a collision-limit estimate on ωB97M-V//PBE0-D3(BJ) with Lindemann falloff gives the gas-phase reaction Al(EtCp)Cl2 → Al(EtCp)Cl + Cl (remark: not checked against measurements) a log10 of an upper bound on the rate constant in s⁻¹ (300 °C, in 100 Pa of N2) of -26.8.

ωB97X-D3(BJ) gives the gas-phase oxidative addition of HCl to RhCl(CO) to form RhHCl₂(CO) an activation entropy at 298 K and 1 bar (from separated reactants, triplet path) of -108.2 J/(mol K) and a zero-point contribution to the activation enthalpy (from separated reactants, triplet path) of -1.5 kJ/mol.

r2SCAN+rVV10 predicts that an M-phase (P21/c) HfO₂ (011) film with 8 layers of metal ions and vacuum on both sides (H₂O adsorbed on both faces, 5 per 37 Å² on each) (remark: not checked against measurements) has a spacing between cation layers 1 and 2 (counted from the surface, mean of both faces) of 1.581 Å, a spacing between cation layers 2 and 3 (counted from the surface, mean of both faces) of 2.114 Å, a spacing between cation layers 3 and 4 (counted from the surface, mean of both faces) of 1.557 Å and a spacing between cation layers 4 and 5 (counted from the surface, mean of both faces) of 2.130 Å.

r²SCAN predicts that the palladium interstitial in β-gallia (in the energetically most favorable arrangement on its migration route) (remark: a rival form or path lies close; not checked against measurements) has a lowest principal value of the elastic dipole (positive if it expands the crystal) (charge +2, Fermi level at the valence band top) of 8.5 eV, a middle principal value of the elastic dipole (positive if it expands the crystal) (charge +2, Fermi level at the valence band top) of 19.6 eV and a highest principal value of the elastic dipole (positive if it expands the crystal) (charge +2, Fermi level at the valence band top) of 27.0 eV.

HSE06 ΔSCF on r2SCAN+rVV10 geometries predicts that a Cl atom (in AlCl2; bonded to Al; accepting an H bond from N; one of 2 alike) of the adsorbed product of the step N-H* + AlCl3 → N-AlCl2* + HCl on (0001) surface of β-Si₃N₄ with NH₂ and NH coverages of 6.0 and 6.0 nm⁻² (surface coverage 0.67 nm⁻²) (remark: its lab check passed, but had no case like this; the product may have lower forms) has a core-level Cl 2p3/2 binding energy (from the vacuum level of the adsorbate-free surface, calibrated to one measured line) of 202.65 eV.

a collision-limit estimate on PBE0-D3(BJ) gives the gas-phase reaction In(SiH3)3 → In(SiH3)2 + SiH3 (remark: not checked against measurements) a log10 of an upper bound on the high-pressure rate constant in s⁻¹ (200 °C) of -8.7, a log10 of an upper bound on the high-pressure rate constant in s⁻¹ (300 °C) of -4.0 and a log10 of an upper bound on the high-pressure rate constant in s⁻¹ (400 °C) of -0.6.

ωB97M-V//ωB97X-D3(BJ) gives the gas-phase ion-pair formation e⁻ + TaCl4(OCH2CF3) → TaCl3(OCH2CF3)⁺ + Cl⁻ + e⁻ (remark: not checked against measurements) a thermochemical threshold energy at 0 K of 6.95 eV.

r²SCAN gives a regular O atom near the interface of amorphous HfO2 on amorphous InGaZnO4 (6.4 Å into the amorphous InGaZnO4 from interface 1, total charge +1, reaction: O-H → H on another O, sought towards the channel's middle) (remark: one path at one site in one model; the start is hardly a minimum; not checked against measurements) a forward barrier of 0.02 eV and a reaction energy (final less initial state) of -0.32 eV.

one-shot HSE06 on r2SCAN+rVV10 orbitals and geometries gives an M-phase (P21/c) Hf₀.₅Zr₀.₅O₂ (011) film with 8 layers of metal ions and vacuum on both sides (Hf/Zr/Hf/Zr plane sequence, 2 O replaced per side per 38 Å² cell, with 2 F for every O removed) (remark: not checked against measurements; the k-mesh can miss a band edge) an ionisation energy (mean of both faces) of 10.41 eV, an electron affinity (mean of both faces) of 4.83 eV and a calculated band gap (counting any surface states) of 5.59 eV.

r2SCAN+rVV10 predicts that HfCp2Cl2 adsorbed on bare θ-TaN(0001), ending in Ta (coverage 1.12 per nm², intact) (remark: partly dissociated, with a bond stretched by over 18%; the surface is metastable, as it has a lower form; at best metastable, as a reacted form is lower in r2SCAN+rVV10) has a net Bader charge on the adsorbate of -1.70 e and a work function change on adsorption of -1.37 eV.

a collision-limit estimate on PBE0-D3(BJ) gives the gas-phase reaction BiH2(SMe) → BiH2 + SMe (remark: not checked against measurements) a log10 of an upper bound on the high-pressure rate constant in s⁻¹ (200 °C) of -5.2, a log10 of an upper bound on the high-pressure rate constant in s⁻¹ (300 °C) of -1.2 and a log10 of an upper bound on the high-pressure rate constant in s⁻¹ (400 °C) of 1.6.

optB88-vdW//rev-vdW-DF2 predicts that triclinic MoOCl₄ (molybdenum(VI) tetrachloride oxide) (#2) (remark: not checked against measurements; has imaginary modes) has a harmonic enthalpy of formation at 298 K (from solid Mo and O2 gas at 1 bar and Cl2 gas at 1 bar) of -1.296 eV/atom.

LDA predicts that a rutile cell of 8 TiO₂ formula units with 2 Ti replaced with Ga and 1 O atom removed (lowest-energy configuration found, (001) film under -2% biaxial strain, space group Cm, ideal rutile axes with a ≤ b) (remark: the same calculation in PBEsol on the r2SCAN+rVV10 structure missed its lab check) has an optical permittivity along a of 6.28, an optical permittivity along b of 6.28 and an optical permittivity along c of 7.05.

r2SCAN+rVV10 gives P42/nmc tetragonal HfO₂, Ba on 3.12% of cation sites, compensating O vacancies on 1.56% of O sites (epitaxially strained to the (111) plane of the polar phase at +1% biaxial strain, in its own lowest-energy orientation, single Hf₃₁BaO₆₃ SQS) (remark: this method missed its lab check; the tetragonal cell is distorted, and is tetragonal only on average) a mean static permittivity (at fixed strain) of 31.4, a static permittivity normal to the film (at fixed strain, with its fourfold axis at about 55° to the film's normal) of 26.3, a lowest principal static permittivity (at fixed strain) of 25.8, a middle principal static permittivity (at fixed strain) of 28.3 and a highest principal static permittivity (at fixed strain) of 40.1.

transition-state theory on rev-vdW-DF2//r2SCAN+rVV10 gives the reaction Mo(CO)6 → Mo(CO)5* + CO on AlN(0001), with NH2 on three in four of the top Al atoms and NH3 on the rest (1.00 nm² cell, gas at 10 Pa) (remark: this method missed its lab check on sticking probabilities; the polar slab has an unscreened field) a Arrhenius activation energy of the reaction from the adsorbed state (250 °C) of 1.42 eV, a log10 of the rate constant of the reaction from the adsorbed state in s⁻¹ (250 °C) of -0.5, a log10 of the reverse rate constant in s⁻¹ (250 °C) of 4.3 and a log10 of the reaction probability per collision (250 °C) of -14.8.

r2SCAN+rVV10//rev-vdW-DF2 predicts that the reaction Al(dmap)Cl2* → Al(dmap)Cl* + Cl* on Al-terminated θ-CuAl2(001) (dmap: 1-dimethylamino-2-propoxide) (remark: this method puts whole depositions too far uphill) has a reaction energy (each species adsorbed separately) of 0.15 eV.

r²SCAN gives titanium-doped HfO₂ in the polar Pca2_1 phase, Ti on 6.25% of cation sites ((001) film, equibiaxial strain +1%, one SQS realization, cell contents Hf₃₀Ti₂O₆₄) (remark: not checked against measurements) a lattice constant a of 5.295 Å, a lattice constant b of 5.061 Å and a lattice constant c of 5.023 Å.

HSE predicts that a C dangling bond (backed by three Si, a C adatom on the hollow site) near the interface of SiO2 on the polar faces of 4H-SiC (model 4) (0.4 Å from interface 1 on the amorphous SiO₂ side, Si-face (0001) 4H-SiC/SiO₂ interface) (remark: one site in one model; this method missed its lab check) has an effective correlation energy U (charge 0) of 1.93 eV.

LAK on r2SCAN geometries predicts that an O atom (bonded to 4 Zn; 2.58 Å from the defect) at an O vacancy holding two H (charge 0; as two H on metals; the missing O was bonded to 2 In and 2 Zn; nearest metals Zn at 2.1 Å, Zn at 2.2 Å, In at 2.2 Å, In at 2.5 Å and Zn at 3.5 Å) in In-Ga-Zn oxide (amorphous, 1:1:2 metal atomic ratio) (remark: such values missed their lab check; a learned potential made the glass) has a quadrupole coupling C_Q of ¹⁷O of -2.58 MHz.

LAK ΔSCF on r2SCAN geometries gives the nearest metal to an H on metal at an O vacancy holding one H (charge -1; with two electrons trapped on metals) in In-Ga-Zn oxide (amorphous, 2:1:3 metal atomic ratio) (remark: not checked against measurements; a learned potential made the glass; some sites may ionize in a larger cell; some sites include a lasting rearrangement of the glass; most sites are probably less stable than at charge +1) a scatter (1σ) of the core-level Zn 2p binding-energy shift (over 5 sites where that is Zn) of 0.27 eV.

r2SCAN on r2SCAN+rVV10 geometries gives a Cl atom (bonded to W, and to Al and Ru of the surface) of intact adsorbed WOCl4 on bare RuAl(110) (coverage 1.00 per nm²) (remark: at best metastable, as a reacted form is lower) a Bader charge of Cl (ground state) of -0.65 e, a Bader charge of Cl (with the core hole, counting its charge) of -0.08 e and an adsorbate's gain of Bader electrons with the core hole (which overstates the charge transfer) of 0.59.

r2SCAN+SOC gives monoclinic Ta₂PdSe₆ (#12) (r2SCAN-optimized geometry with lattice parameters b < c < a) (remark: without dispersion, so weakly bound layers or chains may lie too far apart) a mean Fermi velocity of 3.95 ×10⁵ m/s.

optB88-vdW//r2SCAN+rVV10 gives the reaction [C4H12NSi]* + Ru(C6H6)(chd) → [C4H12NSi]Ru(C6H6)* + chd (Ru(C6H6)(chd) = (benzene)(1,3-cyclohexadiene)ruthenium) at a full inhibitor layer of bis(dimethylamino)dimethylsilane (bound by SiMe2(NMe2)2 + H* → SiC4H12N* + C2H7N; 0.7 per nm²) on methylated a-SiO₂ (SiOCH model) with 2.8 Si-CH₃ and 1.4 OH per nm² (supercell area of 1.45 nm²) (remark: not checked against measurements; from a constrained structure, not a true saddle; one patch of a glass that a learned potential made; the products lie above the transition state; the slab may have a lower form) a transition-state energy (relative to the separated reactants) of 1.45 eV.

r2SCAN+rVV10 gives wurtzite GaN with Be on 18.8% of the cation sites and compensating vacancies on 6.25% of the N sites (stress-free, one quasi-random Ga39Be9N45 cell) (remark: not checked against measurements) a static permittivity perpendicular to c (at fixed strain) of 9.16 and a static permittivity along c (at fixed strain) of 10.37.